DFT results

crystal & space group & case & theory & remark & result & observed \\
\hline
orthorhombic NiHfSi$_{2}$ & Pmn2$_{1}$ & keeping the NiPtSi$_{2}$ lattice & r²SCAN & - & average nearest-neighbor distance ⟨d$_{NN}$⟩ 2.298 Å; average of the 10 shortest interatomic distances from the Hf site 2.796 Å & - \\
triclinic InAu$_{2}$Sb & P$\bar{1}$ & - & r²SCAN & - & formation energy from the elements -0.13 eV per atom & - \\
AgZn5 & Cmmm & - & RPA@r2SCAN & - & formation energy from the elements 0.00 eV per atom & - \\
tetragonal Mg$_{3}$Co$_{4}$Ge & P4/mmm & at a pressure of 10 GPa & HSE & - & magnetic moment per atom 0.54 μ_B/atom & - \\
cubic YSe & Pm$\bar{3}$m & - & optB86b-vdW & - & calculated E$_{g}$ 0.00 eV & YSe (Fm-3m): band gap 0 eV (a metal, no gap) \\
orthorhombic BiCd$_{2}$PS$_{6}$ & Cmc2$_{1}$ & - & SevenNet-0+D3(BJ) (machine-learned potential) & without LO-TO splitting & top zone-centre optical mode 523 cm^-1 & - \\
Be2CuScTe4 & Ama2 & - & HSE & - & mean atomic volume 26.5 A^3/atom & - \\
rhombohedral TiMgCl$_{6}$ & R$\bar{3}$ & - & GGA-PBEsol & - & calculated E$_{g}$ 1.86 eV & - \\
triclinic MoTaTi$_{2}$C$_{3}$ & P$\bar{1}$ & - & r²SCAN & - & average DOS within approximately ±0.4 eV of the Fermi level 0.416 states/eV per atom & - \\
Zn2Al2S2Se3 & P-3m1 & - & HSE06+D3(BJ) & - & calculated E$_{g}$ 1.23 eV & - \\
rhombohedral Au$_{2}$Ir$_{3}$ & R$\bar{3}$m & - & r²SCAN & - & theoretical density 20.83 g/cm³; average nearest-neighbor distance ⟨d$_{NN}$⟩ 2.731 Å; a 2.786 Å; cell parameter along the c axis 34.53 Å; average of the 12 shortest interatomic distances from the Au site 2.818 Å & - \\
triclinic RhCoW$_{2}$ & P1 & - & GGA-PBEsol & - & average DOS within approximately ±0.4 eV of the Fermi level 0.844 states/eV per atom & - \\
Hf2WCr2Mo & C2/m & - & MACE-MPA-0 (machine-learned potential) & - & mean atomic volume 16.6 A^3/atom & - \\
tetragonal BiPd$_{5}$Mn & P4/mmm & 120° spin spiral & optB86b-vdW & - & magnetic moment per atom 0.00 μ_B/atom & - \\
cubic InCo$_{2}$U & Fm$\bar{3}$m & - & GGA-PBEsol & - & average nearest-neighbor distance ⟨d$_{NN}$⟩ 2.742 Å; a 6.332 Å; average of the 8 shortest interatomic distances from the Co site 2.742 Å & - \\
NbSeTe & - & nanosheet & r²SCAN & - & average nearest-neighbor distance ⟨d$_{NN}$⟩ 2.672 Å; vertical height h between the lowest and highest atoms 3.463 Å; a 3.599 Å; average of the 6 shortest interatomic distances from the Nb site 2.708 Å & - \\
tetragonal Cu$_{2}$MgGeSe$_{4}$ & I$\bar{4}$ & keeping the MgCu$_{2}$SnSe$_{4}$ lattice & HSE & - & calculated E$_{g}$ 1.10 eV & - \\
monoclinic C$_{3}$HClTe$_{3}$ & P2$_{1}$/c & at a pressure of 2 GPa & HSE06+D3(BJ) & - & electron effective mass 0.74 m_0 & - \\
cubic MoHfCa$_{2}$O$_{6}$ & Fm$\bar{3}$m & - & r²SCAN & doubtful: a missing or small moment may come from starting with too little spin, or none & average DOS within approximately ±0.2 eV of the Fermi level 0.435 states/eV per atom & - \\
orthorhombic HfAg$_{2}$Rb$_{2}$Se$_{4}$ & C222 & - & HSE & - & calculated direct gap E$_{g}$,dir 3.040 eV & - \\
tetragonal AgZrSc$_{4}$ & P4/mmm & - & optB88-vdW & - & average DOS within approximately ±0.2 eV of the Fermi level 1.554 states/eV per atom & - \\
HgZn3Te4 & I-42m & - & GGA-PBEsol & - & m$_{h}$* (harmonic average over directions) 0.124 m_0; G$_{Hill}$ 21.12 GPa; VRH Young's modulus 55.29 GPa; elastic modulus C$_{11}$ 66.02 GPa; elastic modulus C$_{12}$ 39.51 GPa & - \\
hexagonal Xe & P6$_{3}$/mmc & at a pressure of 4.5 GPa & r2SCAN+D3(BJ) & without LO-TO splitting & top zone-centre optical mode 102 cm^-1 & - \\
triclinic C$_{16}$H$_{16}$N$_{2}$S$_{4}$ & P$\bar{1}$ & - & rVV10 & doubtful & electron effective mass 4.78 m_0 & - \\
La3CuHfSe7 & P63 & - & r²SCAN & - & electron effective mass 0.78 m_0 & - \\
hexagonal AlNiHf & P$\bar{6}$2m & - & CHGNet 0.3.0 (machine-learned potential) & doubtful: it relaxed to a cell whose proportions differ from the given one's by over 8% & mean atomic volume 15.6 A^3/atom & - \\
monoclinic ordered La$_{4}$AsTe$_{2}$Se$_{0.5}$S$_{0.5}$ & C2/m & - & BEEF-vdW & - & calculated E$_{g}$ 0.00 eV & - \\
orthorhombic MnMg$_{3}$O$_{4}$ & Cmmm & - & GGA-PBEsol & - & electron effective mass 0.33 m_0 & - \\
hexagonal GaInO$_{3}$ & P6$_{3}$/mmc & - & LDA (VWN) & - & calculated E$_{g}$ 1.51 eV & GaInO3 (β-Ga2O3 type, C2/m): band gap 3.3 eV (approximate) \\
Co3Ni & R-3m & -1.5% biaxial strain in the (0001) plane & GGA-PBEsol & - & mean atomic volume 10.2 A^3/atom & - \\
tetragonal Sn$_{2}$CoCa & P4/nmm & at a pressure of 6 GPa & PET-OMat-S (machine-learned potential) & doubtful: it relaxed to a cell whose proportions differ from the given one's by over 8% & mean atomic volume 20.6 A^3/atom & - \\
cubic IrMnTiGe & F$\bar{4}$3m & - & HISS & - & calculated direct gap E$_{g}$,dir 2.713 eV; m$_{h}$* (harmonic average over directions) 0.333 m_0; G$_{Hill}$ 152.0 GPa; VRH Young's modulus 379.9 GPa; elastic modulus C$_{11}$ 431.7 GPa; elastic modulus C$_{12}$ 163.1 GPa & - \\